gaseous Si(iBu)Cl2⁻, singlet, anion of: dichloro(isobutyl)silicon by ωB97X-D3(BJ) => Hirshfeld charge q(Si) -0.05 e, Hirshfeld charge on the isobutyl ligand -0.30 e, Hirshfeld net atomic charge on each chlorine -0.32 e
PtBr⁻ formation from gaseous PtBr(CO) by electron-induced dipolar dissociation with loss of CO⁺ by PBE0-D3(BJ)//ωB97X-D3(BJ) (remark: not checked against measurements; includes a large, rough spin-orbit shift) => thermodynamic energy threshold E_thr at 0 K 14.58 eV
amorphous SiOCN with 11% H (modelled as Si40O40N18C10H14), one H2O molecule by transition-state theory on r²SCAN on r²SCAN+rVV10 geometries (remark: not checked against measurements; the glass is a bond-switching model; may hold only below about 10^1 Pa; for the intact gas, which may also react with the glass; uncertain by an order of magnitude or more; a real film may be far more permeable; in some cells the top is approximate, as no saddle converged) => log10 permeability in mol/(m s Pa) at 25 °C (dilute-gas limit, median of 5 cells) -20.6
hydroxylated α-cristobalite SiO2(101) (single silanols, 4.9 OH/nm²), N atom (in Cl3H3MoN2; bonded to H, N and Mo) of the adsorbed product of the step O-MoCl4* + N2H4 → O-MoCl3(NHNH2)* + HCl (earlier: MoCl5 binds at O-H and loses Cl as HCl), at a coverage of 0.61/nm² by r²SCAN on r²SCAN+rVV10 geometries (remark: the product may have lower forms) => ground-state Bader charge of N -0.66 e, final-state Bader charge of N, including the core-hole charge -0.87 e, site-resolved N spin moment in the electronic ground state -0.19 μ_B, spin moment on the nitrogen atom in the core-hole final state -0.04 μ_B, extra electrons in the adsorbate's Bader volumes with the core hole relative to the ground state (overestimate of charge transfer) 0.19